- RbTlO (C2/m): HSE computed band gap 1.96 eV
- LiBaB$_3$S$_6$ (Cc): r²SCAN formation energy -1.07 eV per atom
- titanium monosulphide (TiS) (P$\bar{6}$m2), (11$\bar{2}$2) face: r²SCAN surface energy 1.63 J/m²
- ScV$_6$Ge$_6$ (P6/mmm): r²SCAN formation energy -0.47 eV per atom
- ErBiO$_3$ (R3c): the study of doping limits (r2SCAN, against HSE06's band edges) p-type doping limit above the valence-band top 1.27 eV
- half-Heusler NbRuSb: G₀W₀@r2SCAN (with r2SCAN's spin-orbit coupling added) computed least direct gap by G0W0 with spin-orbit coupling 1.67 eV, computed excess of the least direct gap over the band gap by G0W0 with spin-orbit coupling 1.10 eV
- Mg$_2$CdS$_3$ (Fdd2), (100) face: r²SCAN surface energy 0.60 J/m²
- BiSb$_3$Te$_6$ (R3m): the study of doping limits (r2SCAN+rVV10, against HSE06's band edges) n-type doping limit below the conduction-band bottom 0.21 eV, p-type doping limit above the valence-band top -0.20 eV
- yttrium sulfofluoride (YSF) (Cmcm): the study of doping limits (r2SCAN, against HSE06's band edges) n-type doping limit below the conduction-band bottom -0.02 eV
- ScSbO$_4$ (Cmmm): HSE computed band gap 3.47 eV
- LiMnTiO$_4$ (P4$_3$22): r2SCAN+U bulk modulus 122 GPa
- MgSnBi2 (I-42d): r2SCAN+rVV10 energy of the cheapest swap of two unlike atoms 0.35 eV
- Cu16Mg8Sn7RuTe32 (I-42m): r2SCAN+rVV10 volume 29.2 Å³ per atom
- Sr$_4$GaSb (Pnma), (001) face: r2SCAN+rVV10 surface energy 0.65 J/m²
- barium hexafluoroiridate(IV) (BaIrF$_6$) (R$\bar{3}$): r²SCAN (remark: the magnetic order is undecided) magnetic moment 0.12 μB per atom
- MgMn$_2$O(PO$_4$)$_2$ (Pnma): r2SCAN+U density 3.53 g/cm³, energy above competing phases 47 meV/atom